{"formula": "amorphous SiO2 with 4.1 OH per nm²", "case": "C atom (in C11H24N3Zr; bonded to 3 H and N; C-N 1.47 Å; one of 4 alike) of reacted ZrCp(NMe2)3 (turned into C11H24N3Zr (with H from the slab, on O)), coverage 0.69 per nm²", "xc": "HSE06 ΔSCF on r2SCAN+rVV10 geometries", "remark": "its lab check passed, but had no case like this; one small patch, and a learned potential made the glass; the surface is metastable, as it has a lower form; other products may be lower", "BE(C 1s) relative to E_vac of the surface prior to adsorption (single-line experimental calibration) [eV]": 290.79}
{"formula": "InGaZnO4", "sg": "P2/m", "case": "Al on Zn's site next to a vacancy of Zn, Ga and Zn ordered in rows, charge 0, spin 1/2, about C1 symmetry, nucleus: Ga with 4 O at 1.87 to 1.88 Å, 2.36 Å from the atom with the most spin", "xc": "DD-PBE0 on HSE06 geometries", "remark": "this charge is never the stable one; the isotropic part lacks core polarization", "isotropic hyperfine parameter a(⁶⁹Ga) [MHz]": -69.1, "anisotropic part (A∥ − a_iso)/2 of the ⁶⁹Ga hyperfine interaction [MHz]": 1.23}
{"formula": "OH/H-terminated Si₀.₅Ge₀.₅(100) (OH on Si and H on Ge of each dimer, alternating sides along the row)", "case": "O atom (in C5H8O2; bonded to C, and to Si of the surface; accepting an H bond from O) of reacted acetylacetone (enol) (inserted into a surface Ge-Si bond), surface coverage 0.82 nm⁻²", "xc": "r2SCAN ΔSCF on r2SCAN+rVV10 geometries", "remark": "one random arrangement of the alloy; other products may be lower", "BE(O 1s) relative to E_vac of the surface prior to adsorption (single-line experimental calibration) [eV]": 536.28}
{"formula": "gaseous In(MeCp)", "case": "name: (methylcyclopentadienyl)indium", "xc": "ωB97M-V//ωB97X-D3(BJ)", "remark": "not checked against measurements; more diffuse functions might bind the anion more; the ion is at best metastable", "electron affinity E(optimized neutral) − E(optimized anion) [eV]": -0.25, "vertical detachment energy of the anion [eV]": 0.11}
{"formula": "the gas-phase dissociative ionization e⁻ + RhF3 → RhF2⁺ + F + 2 e⁻", "xc": "ωB97M-V//ωB97X-D3(BJ)", "remark": "not checked against measurements", "thermochemical reaction threshold ΔE(0 K) [eV]": 13.18}
{"formula": "polar Pca2₁ orthorhombic HfO₂", "case": "(101)-oriented film under 0% epitaxial (biaxial) strain, coherent switching by the shift-across (SA) path through Pbcm", "xc": "r2SCAN+rVV10", "average anion displacement during polarization switching, measured against the cations [Å]": 0.688, "average effective charge carried by an anion during switching [e]": -2.04}
{"formula": "zirconium disilicide (ZrSi₂)", "sg": "Cmcm, no. 63", "case": "point defect Clᵢ", "xc": "RPBE", "remark": "not checked against measurements; a host atom left its site as it relaxed", "formation energy above that of the most favorable Cl site, at the Zr-rich extreme where the formation energy of a native defect falls to zero [eV]": 3.37, "formation energy above that of the most favorable Cl site, at the Si-rich extreme where the formation energy of a native defect falls to zero [eV]": 1.90, "formation energy above that of the most favorable Cl site, for chemical potentials at the middle of their allowed range [eV]": 2.64}
{"formula": "freestanding Al₂O₃ thin film with (2̄01) surfaces and 4 cation layers derived from the bulk θ structure (C2/m)", "case": "indexing cell: 11.8 × 2.9 × 5.6 Å, adsorbates: none", "xc": "HSE06 on r2SCAN+rVV10 geometries", "remark": "not checked against measurements; the film left that phase as it relaxed, and what it became depends on the search", "surface excess energy per unit area relative to the parent crystal, averaged over both sides [J/m²]": 1.291, "energy relative to the bulk α (corundum, R-3c) phase [meV per cation]": 458.8, "size of the vacuum-level shift from one face to the other [eV]": 0.00}
{"formula": "β-gallium sesquioxide", "case": "point defect W_Ga, octahedrally coordinated Ga site, q = +3, defect density 1e20 cm⁻³, without phonon-carrier scattering, orientation-averaged", "xc": "PBEsol (partly with r2SCAN force constants) + T-matrix and Boltzmann transport", "remark": "the same calculation in r2SCAN missed its lab check on dopants that give free carriers; the defect's scattering is probably a little low; the change in the bonds probably reaches beyond the atoms calculated", "LTC at room temperature with the defect modelled solely by changes in interatomic force constants [W/mK]": 10.6}
{"formula": "reaction Ni(Cp)* → Ni(cyclo[CCHCHCHCH])* + H* on Al/Ni-terminated NiAl(110) precovered with 3.2 I per nm²", "case": "in-plane cell area 0.94 nm²", "xc": "RPBE//rev-vdW-DF2", "remark": "this method puts whole depositions too far uphill", "energy of reaction with all species adsorbed separately [eV]": 1.50}
{"formula": "Pca2₁ ZrO₂ with 12.5% Gd on cation sites, compensated by vacancies on 3.12% of O sites", "case": "relaxed lattice parameters and positions (zero stress), one Zr₂₈Gd₄O₆₂ SQS, no configurational averaging", "xc": "DFT-r2SCAN", "remark": "not checked against measurements; a more distorted form of the stress-free polar phase is lower", "unit-cell parameter a [Å]": 5.309, "lattice constant b [Å]": 5.122, "unit-cell edge c [Å]": 5.179}
{"formula": "SiH₃Br* on Si-terminated Mo₅Si₃(110)", "xc": "detailed balance with unit sticking on optB88-vdW//rev-vdW-DF2", "remark": "the same calculation in rev-vdW-DF2 missed its lab check on binding energies", "desorption rate constant at 200 °C, log10(k/s⁻¹)": 3.7, "desorption rate constant at 300 °C, log10(k/s⁻¹)": 5.9, "desorption rate constant at 400 °C, log10(k/s⁻¹)": 7.5}
{"formula": "gas-phase EI fragmentation RuOI₂ + e⁻ → [RuOI]⁺ + I + 2e⁻", "xc": "ωB97M-V//ωB97X-D3(BJ)", "remark": "not checked against measurements; a ground state's spin is unsure; spin-contaminated", "thermochemical reaction threshold ΔE(0 K) [eV]": 11.17}
{"formula": "Li3Ga2", "sg": "R-3m", "case": "r2SCAN structure", "xc": "r2SCAN+SOC + Boltzmann transport with a constant relaxation time", "remark": "the same calculation in r2SCAN missed its lab check on Hall coefficients for a constant mean free path", "ordinary low-field Hall coefficient RH for B ∥ a at 295 K (negative for electrons) [×10⁻¹⁰ m³/C]": 1.52, "RH (ordinary, B → 0, B ∥ c, T = 295 K, negative if electron-like) [×10⁻¹⁰ m³/C]": 5.59, "orientationally averaged weak-field ordinary Hall coefficient at 295 K [×10⁻¹⁰ m³/C]": 2.87}
{"formula": "InBr₃⁻ formation through loss of neutral CO in DEA to gaseous InBr₃(CO)", "xc": "B2GP-PLYP-D3(BJ)//ωB97X-D3(BJ)", "remark": "not checked against measurements", "thermochemical reaction threshold ΔE(0 K) [eV]": -2.09}
{"formula": "transition state of the gas-phase ligand exchange MoH2Cp2 + Al(CH3)3 → MoH(CH3)Cp2 + AlH(CH3)2", "case": "reaction path with spin multiplicity 1", "xc": "ωB97X-D3(BJ)", "length of the forming Al–H bond [Å]": 1.63, "Mayer bond index for the forming Al-H bond": 0.68}
{"formula": "aqueous oxidation of the Si-Si bond of Si(OH)-Si at a corner of a ten-atom cage cut from silicon and capped with H, as on a (111) face (a cluster model of silicon) by H2O2", "case": "3 additional explicit water molecules, 1 M etchant, stepwise oxidation", "xc": "ωB97M-V/SMD//B3LYP-D4", "remark": "this method missed its lab check; the change with temperature is unreliable", "ΔG‡ at 80 °C (maximum rise in G from the reactants or any prior minimum) [kJ mol⁻¹]": 103.6, "log10(k_Eyring/s⁻¹) per bond at 80 °C with 1 mol/L etchant": -2.5}
{"formula": "dissociation of SnCl₃(OAc)⁻ into SnCl₂(OAc) and Cl⁻ in the gas phase", "xc": "ωB97M-V//ωB97X-D3(BJ)", "remark": "not checked against measurements", "0 K dissociation energy [eV]": 2.19}
{"formula": "F/NiSi(010) (coverage 3.5 atoms nm⁻², clean starting surface, Pnma cell with b shortest)", "case": "reaction HF(g) → F(surface) + 1/2 H2(g), surface area of 1.13 nm² per cell", "xc": "r2SCAN+rVV10", "remark": "not checked against measurements; the starting surface has a lower form", "avg. reaction energy, zero to current coverage [eV]": -1.85}
{"formula": "cobalt metal (Co)", "sg": "P6₃/mmc, no. 194", "case": "under uniaxial compression along [0001], all other stress components relaxed", "xc": "DFT-PBEsol", "length of the most stretched Co–Co bond at 10% compressive strain [Å]": 2.539, "length of the most stretched Co–Co bond at 12% compressive strain [Å]": 2.560, "length of the most stretched Co–Co bond at 14% compressive strain [Å]": 2.591, "length of the most stretched Co–Co bond at 16% compressive strain [Å]": 2.632, "length of the most stretched Co–Co bond at 17% compressive strain [Å]": 2.657, "length of the most stretched Co–Co bond at 18% compressive strain [Å]": 2.690}
{"formula": "single Fe atom on freestanding 1H-MoSe₂ monolayer with an Se divacancy formed by removing the top and bottom Se atoms of one column", "xc": "rev-vdW-DF2 on r2SCAN+rVV10 geometries", "remark": "not checked against measurements; assumes that the spin changes freely; leaving the opening costs more", "trans-sheet penetration energy barrier measured from the as-landed position [eV]": 1.27}
{"formula": "ordered Mg₀.₆₂₅Hg₀.₃₇₅", "sg": "P6₃/mcm, no. 193", "case": "relaxed using the r2SCAN functional", "xc": "r2SCAN + Boltzmann transport with a constant mean free path", "remark": "this method missed its lab check", "effective carrier density derived from the magnitude of the averaged Hall coefficient at 295 K [×10²² cm⁻³]": 1.38, "Hall mobility μH at 295 K per nanometer of mean free path [cm² V⁻¹ s⁻¹]": 2.65}
{"formula": "fluorinated wurtzite ZnO(10-10), with 11.9 F per nm²", "case": "ligand transfer F* + Hacac → acac* + HF, which hands acac to a top Zn atom (originally bonded to 4 F and 1 O), 1.34 nm² cell", "xc": "RPBE//r2SCAN+rVV10", "remark": "r2SCAN+rVV10 missed its lab check on barriers; a higher saddle may lie on the way; the surface is metastable, as it has a lower form", "intrinsic activation energy (relative to the adsorbed reactant) [eV]": 0.80, "transition state energy with respect to the separated reactants [eV]": 1.08, "Ea,rev (from the adsorbed products) [eV]": 0.00, "overall barrier including desorption (largest rise from any state to a later one) [eV]": 1.08}
{"formula": "amorphous Ga-Zn oxide (Ga:Zn = 1:1)", "case": "Zn atom (neighbours O at 1.91 and 1.92 Å; nearest metal Ga at 2.66 Å; 2.25 Å from the defect) with the most spin in its sphere at an O vacancy holding one H (charge 0; as H on metal; the missing O was bonded to 2 Ga and 2 Zn; nearest metals Zn at 1.9 Å, Ga at 2.1 Å, Ga at 2.1 Å, Zn at 2.3 Å and Zn at 3.2 Å)", "xc": "DFT-r2SCAN", "remark": "not checked against measurements; a learned potential made the glass; the isotropic part lacks core polarization; this form is never the stable one in HSE06", "⁶⁷Zn isotropic hf coupling [MHz]": 424, "smallest-magnitude ⁶⁷Zn A-tensor principal component [MHz]": 410, "⁶⁷Zn hyperfine tensor eigenvalue of second-largest magnitude [MHz]": 415, "⁶⁷Zn hyperfine tensor eigenvalue of greatest magnitude [MHz]": 447}